Simulation summary

formula & symmetry & case & functional & remark & work function [eV] \\
\hline
NbCu2 & P6/mmm & (11-20) surface, 8.5 Å film & GGA-PBEsol & - & 4.9 \\
orthorhombic Sc$_4$HfN$_5$(010) slab & Immm & 6.7 Å thick layer & r²SCAN & doubtful & 2.2 \\